Computed values

At the DD-RSH-CAM level, F vacancy in Ge3F8 (space group P21/c) (site 4e at 0.33 0.19 0.04) shows a transition level above valence band (+1/-1) of 4.37 eV and a transition level below conduction band (+1/-1) of 3.59 eV.
At the r²SCAN with HSE06 band edges level, a missing O atom in TiSi2O6 (space group C2/c, no. 15) (crystallographic site 8f, atomic coordinates (0.14, 0.49, 0.96)) shows a unpaired electrons (charge +2) of 0.00, a unpaired electrons (charge +1) of 1 and a unpaired electrons (charge 0) of 0.00.
At the DD-RSH-CAM level, a S-on-Zn antisite defect in wurtzite ZnS (space group P63mc, no. 186) shows an emission width at 300 K (hole capture at charge -1) of 0.56 eV.
According to r²SCAN with HSE06 band edges, Cl on O's site in Nb2O2(SO4)3 (space group Pna21) (site 4a at 0.12 0.65 0.23) (remark: further charges may be stable) has a zero phonon line (hole capture at charge 0) of 3.47 eV, a relaxation energy (hole capture at charge 0) of 0.82 eV, a mean phonon energy (hole capture at charge 0) of 100 meV, a lower bound on the Huang Rhys factor (hole capture at charge 0) of 8.2, a classical barrier to nonradiative capture (hole capture at charge 0) of 2.13 eV and an emission peak if radiative (hole capture at charge 0) of 2.65 eV.
At the PBE0 level, a F dopant on an O site adjacent to a W dopant on an In site in InGaZnO4 (space group P2/m, no. 10) (long-range-ordered alloy) (remark: F_O–W_In(+4) may not be converged; W_In(+3) may not be converged) shows a binding energy (positive if they attract) (F_O(+1) + W_In(+3) → F_O–W_In(+4)) of -0.92 eV.
According to DFT-HSE06, the K2CdSb(SH)S3(010) surface (space group P-1, no. 2) (terminated by K over K and S, from the bulk band edges) has an ionization energy of 4.90 eV.
According to r²SCAN with HSE06 band edges, a missing Mo atom in In6MoO12 (space group R-3, no. 148) has a transition level above valence band (+4/+3) of 1.45 eV, a transition level below conduction band (+4/+3) of 2.21 eV, a transition level above valence band (-1/-2) of 2.11 eV, a transition level below conduction band (-1/-2) of 1.56 eV, a transition level above valence band (-2/-6) of 2.23 eV and a transition level below conduction band (-2/-6) of 1.44 eV.
According to DFT-r2SCAN, CuSeO4 (space group P21/m) has a net moment of 0.00 μB/atom.
According to r²SCAN+rVV10, AsSe2 (space group C2/m) has an exfoliation energy of 19.7 meV/Å², an exfoliation energy of 99 meV/atom, an exfoliation energy without relaxing the layer of 24.7 meV/Å² and a layer ionisation energy of 5.17 eV.
At the DFT-r2SCAN level, the corundum-type In2O3(0001) surface (space group R-3c, no. 167) (terminated by In over 3 O) shows a filled surface states above valence top of 0.22 eV and a tensile surface stress averaged over directions of -2.1 N/m.
According to DFT-r2SCAN, the YMgZn(10-10) surface (space group P-62m, no. 189) (terminated by Y over Zn) has an outer atoms move out from slab middle (Y) of -0.20 Å.
At the r²SCAN+rVV10 with HSE06 band edges level, a Se-on-Bi antisite defect in Ca2Bi2Se5 (space group P-3m1, no. 164) (remark: further charges may be stable) shows a zero phonon line (electron capture at charge +1) of 0.85 eV, a relaxation energy (electron capture at charge +1) of 0.74 eV, a mean phonon energy (electron capture at charge +1) of 12 meV, a lower bound on the Huang Rhys factor (electron capture at charge +1) of 64.6 and a classical barrier to nonradiative capture (electron capture at charge +1) of 0.00 eV.